First-principles data

* rhombohedral perovskite CsGeCl3: r2SCAN+rVV10 shifted to the HSE06 gap refractive index at long wavelengths 2.01, electronic permittivity 4.04, refractive index at 589 nm 2.16, birefringence at long wavelengths 0.040, birefringence at 589 nm 0.057, onset of direct absorption at 1 per μm 2.46 eV
* NaLi2CuH4 in I-42m, no. 121: r2SCAN shifted to the HSE06 gap refractive index at long wavelengths 1.98, electronic permittivity 3.92, refractive index at 589 nm 2.07, birefringence at long wavelengths 0.053, birefringence at 589 nm 0.066, Abbe number 15
* BiCuS2 in Pnma: r2SCAN+rVV10 shifted to the HSE06 gap refractive index at long wavelengths 3.42, electronic permittivity 11.7, refractive index at 589 nm 4.55, birefringence at long wavelengths 0.073, birefringence at 589 nm 0.734, onset of direct absorption at 1 per μm 1.68 eV
* CsIrTeO6 in Imma, no. 74: r2SCAN shifted to the HSE06 gap refractive index at long wavelengths 2.69, electronic permittivity 7.26, refractive index at 589 nm 2.61, birefringence at long wavelengths 0.943, birefringence at 589 nm 1.408, onset of direct absorption at 1 per μm 1.42 eV
* KHg2SeBr8 in P-1, no. 2: r2SCAN+rVV10 shifted to the HSE06 gap refractive index at long wavelengths 2.28, electronic permittivity 5.18, refractive index at 589 nm 2.61, birefringence at long wavelengths 0.195, birefringence at 589 nm 0.126, onset of direct absorption at 1 per μm 1.41 eV
* MgPaI6 in C2/m, no. 12: r2SCAN+rVV10 shifted to the HSE06 gap refractive index at long wavelengths 2.02, electronic permittivity 4.06, refractive index at 589 nm 2.08, birefringence at long wavelengths 0.070, birefringence at 589 nm 0.084, Abbe number 23
* BaMn2Si2O7 in C2/c: r2SCAN+U shifted to the HSE06 gap refractive index at long wavelengths 1.71, electronic permittivity 2.93, refractive index at 589 nm 1.73, birefringence at long wavelengths 0.024, birefringence at 589 nm 0.026, Abbe number 52
* Ra2MgWO6 in Fm-3m, no. 225: r2SCAN shifted to the HSE06 gap refractive index at long wavelengths 2.10, electronic permittivity 4.40, refractive index at 589 nm 2.15, Abbe number 28, onset of direct absorption at 1 per μm 4.67 eV, theoretical onset above band gap 0.30 eV